When Sb substituting for In (next to 2 P and 2 Te) in AgIn3P2Te2 [P-4m2] (1 in 12) is calculated with HSE, the computed widest DOS gap near the Fermi level EF is 0.244 eV and the computed occupied-unoccupied gap is 0.244 eV. When the (110) surface of LaCoPdP2 [P4/nmm] (4.1 Å film) is calculated with HSE12 (remark: doubtful), the computed band-gap energy is 0.25 eV. When a substitutional Ba impurity at the La site (Ba_La) (next to 4 Ag and 8 Si) in La2AgSi3 [Fmmm] (1-in-8 replacement) is calculated with HSE, the ΔE_sub is 1.30 eV. When Sr2CuAgZn [Cm] is calculated with r²SCAN, the cell volume per atom is 25.9 Å^3/atom. We ran r²SCAN on a RuRhZnSn(110) slab [F-43m] (slab thickness = 6.5 Å) and found that its electronic density of states near the Fermi level (within about 0.2 eV) is 0.604 states/eV per atom. We ran r2SCAN+D4 on In5P3As2 [R-3m] (remark: doubtful: it includes the strain energy of another functional's geometry) and found that its formation energy is -0.13 eV per atom. We ran r2SCAN+D3(BJ) on a 2D sheet of 1T-tantalum carbosulfide (2-layer slab) and found that its electronic density of states near the Fermi level (within about 0.2 eV) is 0.265 states/eV per atom. We ran r²SCAN on a neutral Mn vacancy (V_Mn) in Ruddlesden-Popper Sr3Mn2O7 (48-atom host supercell, chemical potentials taken from the elemental phases) (remark: not the ground state) and found that its formation energy is 9.82 eV. We ran MACE-MPA-0 (machine-learned potential) on Lu substituting for Y in Mg3YPd4 [P4/mmm] (1 in 4) and found that its ΔE_sub is -0.30 eV. When Ba3RuCu2O9 [P-3m1] is calculated with PBEsol+DMFT, the largest screened d-shell local moment in the paramagnetic phase is 1.305 μB and the largest instantaneous d-electron local moment is 2.028 μB. When Br substituting for Cl (site 4 of 4) in W2NCl8 [P-1] (1 in 24) is calculated with HSE, the electronic density of states near the Fermi level (within about 0.4 eV) is 0.259 states/eV per atom. We ran GGA-PBEsol on In3Al2N2P3 [Imm2] and found that its VRH shear modulus G is 43.22 GPa, its Hill-averaged Young's modulus is 113.0 GPa, its Poisson's ratio (Hill) is 0.307, its Vickers hardness (empirical model) is 6.526 GPa and its longitudinal sound velocity vl (polycrystalline) is 5.824 km s⁻¹. We ran HSEsol on a substitutional Pb impurity at the Nb site (Pb_Nb) (5-fold site) in γ-Nb4N3 (with 12.5% lead) and found that its electronic density of states near the Fermi level (within about 0.4 eV) is 0.320 states/eV per atom. When a neutral V vacancy in NiV2F12 [P-1] (45-atom cell) is calculated with DD-r2SCANH, the computed occupied-unoccupied gap is 2.373 eV and the largest atomic spin magnetic moment is 1.988 μB. When a neutral Ti vacancy (V_Ti) (12-fold site) in Ti5Te4 [I4/m] (cell size N_atoms = 27) is calculated with DFT-LDA, the electronic density of states near the Fermi level (within about 0.4 eV) is 0.931 states/eV per atom. We ran r²SCAN on Sr2CuO2ClI [I4mm] and found that its cell volume per atom is 20.8 Å^3/atom.